DFT results

Rb3Ce2YSe6 (space group C2/m, no. 12) by r²SCAN+rVV10 -> effective mass mn* for electrons 3° away from the a axis 8.8 m0, electron mass parallel to the b-axis 9.3 m0, effective electron mass at 3° to the ab-plane normal 15 m0
Na3FeSiO4(BO3) (space group P2_1/m, no. 11) by r²SCAN+U -> electron mass parallel to the a-axis 10 m0
CsMgInF6 (space group Imma) by r2SCAN -> electron mass parallel to the b-axis 0.59 m0, electron mass parallel to the a-axis 0.66 m0, me* along c 0.69 m0
MnGeF6 (space group P2_1/c, no. 14) by r²SCAN+U -> electron mass parallel to the b-axis 0.59 m0, effective electron mass at 2° to the ab-plane normal 0.60 m0, effective mass mn* for electrons 2° away from the a axis 0.62 m0
CsBaZnF6 (space group Imma, no. 74) by r2SCAN -> me* along c 13 m0, electron mass parallel to the b-axis 25 m0, electron mass parallel to the a-axis 33 m0
Ba6La2Fe4O15 (space group Cc, no. 9) by r²SCAN+U -> effective electron mass at 11° to the ab-plane normal 10 m0, effective mass mn* for electrons 11° away from the a axis 15 m0
CoSbO2Br (space group P2_1/m, no. 11) by r²SCAN+U+rVV10 -> electron effective mass perpendicular to the ab plane 5.2 m0, electron mass parallel to the b-axis 6.7 m0, electron mass parallel to the a-axis 14 m0
Na2CeMgTe4 (space group P2/m, no. 10) by r²SCAN+rVV10 -> electron mass parallel to the b-axis 16 m0